First-principles data

monoclinic Ta2ZrC3(010) surface in C2/c, no. 15, 14.3-Å-thick slab by r2SCAN+rVV10+SOC (remark: doubtful: it includes the strain energy of another functional's geometry) -> surface energy 3.57 J/m2
tetragonal CuNi3(110) surface in P4/mmm, no. 123, 7.0-Å-thick slab by vdW-DF-cx (remark: doubtful: it includes the strain energy of another functional's geometry) -> surface energy 2.81 J/m2
L12 AgPt3(311) surface in Pm-3m, no. 221, 3.6-Å-thick slab by optB88-vdW (remark: doubtful: it includes the strain energy of another functional's geometry) -> surface energy 1.91 J/m2
GaAlNSb in Cc, (010) surface, 7.5 Å film by MACE-MPA-0 (machine-learned potential) -> surface energy 0.45 J/m2
orthorhombic Ga5Ru6Ta(010) surface in Cmmm, no. 65, 12.8-Å-thick slab by rMS-RPBEl (remark: doubtful: it includes the strain energy of another functional's geometry) -> surface energy 1.92 J/m2
half-Heusler BiPdYb(110) surface, 11.7-Å-thick slab by hybrid DFT (HSE06) (remark: doubtful: it includes the strain energy of another functional's geometry) -> surface energy 0.73 J/m2
tetragonal AlRu2Sc3(101) surface in P4/mmm, no. 123, 6.1-Å-thick slab by hybrid DFT (HSE06) (remark: doubtful: it includes the strain energy of another functional's geometry) -> surface energy 2.03 J/m2
orthorhombic Nb2CN(100) surface in Imm2, no. 44, 6.0-Å-thick slab by DFT-PBEsol -> surface energy 3.03 J/m2
monoclinic Ge4C(110) surface in C2/m, no. 12, 3.6-Å-thick slab by BEEF-vdW (remark: doubtful: it includes the strain energy of another functional's geometry) -> surface energy 0.60 J/m2
orthorhombic BiSrAs(001) surface in Cmcm, no. 63, 6.5-Å-thick slab by MACE-MPA-0 (machine-learned potential) -> surface energy 0.45 J/m2
trigonal Mg2B(11-20) surface in P-3m1, no. 164, 6.3-Å-thick slab by hybrid DFT (HSE06) (remark: doubtful: it includes the strain energy of another functional's geometry) -> surface energy 1.22 J/m2
monoclinic Ga2Pd6Sc(010) surface in C2/m, no. 12, 6.7-Å-thick slab by OFR2 (remark: doubtful: it includes the strain energy of another functional's geometry) -> surface energy 1.31 J/m2